| Compound | Space group | Functional | Formation energy [eV per atom] |
|---|---|---|---|
| LaRhH | Cmcm, No. 63 | r2SCAN+rVV10 | -0.56 |
| TaAs (tantalum arsenide) | I41md, No. 109 | r²SCAN | -0.64 |